According to MACE-MPA-0 (machine-learned potential), Na2MgZrSe4 (P2/m) has a formation energy of -1.29 eV/atom.
According to DFT (PBEsol), Mg2YSnN (P4/mmm) has a mean atomic volume of 18.2 Å3/atom.
According to DFT (PBEsol), LiBa2AgBr6 (R3) has a Voigt–Reuss–Hill shear modulus of 5.09 GPa, an E_VRH of 13.90 GPa, an elastic modulus C11 of 33.56 GPa, an elastic modulus C12 of 23.45 GPa and an elastic modulus C13 of 14.42 GPa.
At the TM level, Mg2HfZr3In6 (I4mm) (under 3 GPa) shows a mean atomic volume of 20.8 Å3/atom.
According to DFT-LDA, CsK2InCl6 (R3) ((0001) biaxial strain, ε = -1%) has a mean atomic volume of 30.7 Å3/atom.
At the HSE06 hybrid DFT level, BaSrSeSO8 (P3m1) shows a theoretical lowest direct band-gap energy E_dir of 6.212 eV.
At the GAM level, La4Pb3GeO4 (I4mm) shows a mean atomic volume of 25.0 Å3/atom.
At the r2SCAN meta-GGA level, orthorhombic dicadmium stannate (strained +1.2% in shear between [001] and [010]) shows a lowest q = 0 optical phonon frequency ν_opt (minus sign if imaginary) of 76.84 cm-1.
At the OFR2 level, Pd5AuIn2 (I4/mmm) shows a theoretical bandgap energy of 0.00 eV.
According to PET-OMat-S (machine-learned potential), Ca2RhNi2 (Immm) has a mean atomic volume of 18.7 Å3/atom.
According to DFT (PBEsol), In3SbS3 (Cm) has a density of states N(E) averaged over approximately EF ± 0.2 eV of 0.042 states/eV per atom.
According to TASK, SnGeSe4 (P-42c) has an effective mass of electrons of 0.22 mₑ.
According to r2SCAN+rVV10, CsNaMoCl6 (P312) has a max. atomic spin moment ms of 1.514 Bohr magnetons.
At the DFT (PBEsol) level, HgZn4STe4 (R3m) (uniaxial strain ε = +1% along [1-100]) shows a strain energy per atom of 0.411 meV per atom and a tension-positive uniaxial stress of 0.514 GPa.
At the MS-PBEl level, MgTi5 (P-6m2) (under 10 GPa) shows a density of states N(E) averaged over approximately EF ± 0.2 eV of 0.861 states/eV per atom.
According to HSE06 hybrid DFT, SrAgPdGe2 (I-4m2) has a density of states N(E) averaged over approximately EF ± 0.2 eV of 0.351 states/eV per atom.
At the DFT (PBEsol) level, La4SnP (P4/mmm) shows an elastic modulus C33 of 77.42 GPa, an elastic modulus C44 of 12.30 GPa, a polarization-averaged intraband plasma energy of 2.855 eV, a basal-plane Drude plasma energy ħω_p of 2.943 eV, an unscreened plasma frequency along c of 2.668 eV and a product of resistivity and electron mean free path, averaged over directions of 20.87 10⁻¹⁶ Ω m².
At the HSE06 hybrid DFT level, VMo2 (I4/mmm) (remark: doubtful: it includes the strain energy of another functional's geometry) shows a formation energy of -0.15 eV/atom.
According to DFT-LDA, CaPbSO6 (P312) has an orientationally averaged effective hole mass (harmonic average) of 4.078 mₑ, a Voigt–Reuss–Hill shear modulus of 51.03 GPa, an E_VRH of 133.7 GPa, an elastic modulus C11 of 256.4 GPa and an elastic modulus C12 of 149.5 GPa.
At the r2SCAN+D3(BJ)+SOC level, HfV2S6 (P-31m) shows a magnetization M of 0.22 Bohr magnetons per atom.
At the r2SCAN meta-GGA level, Fr3AtI2Br3Cl3 (Cm) shows a static dielectric constant ε0 of 7.7.
At the rVV10 level, Ga3Al3TeSe2S3 (P31m) (under biaxial strain of +2% in the (0001) plane, other dimensions fixed) shows a theoretical bandgap energy of 0.83 eV.
At the DFT (PBEsol) level, BaSr2CaSe4 (P2/m) shows a lowest q = 0 optical phonon frequency ν_opt (minus sign if imaginary) of 62.39 cm-1, a mean high-frequency relative permittivity of 5.572, a Tr(κL)/3 at 300 K of 4.323 W/mK, a directionally averaged lattice thermal conductivity at 300 K without isotope scattering of 4.393 W/mK and a polarization-averaged long-wavelength refractive index of 2.361.
At the HISS level, WIrNiSi3 (Pmm2) shows a density of states N(E) averaged over approximately EF ± 0.4 eV of 0.393 states/eV per atom.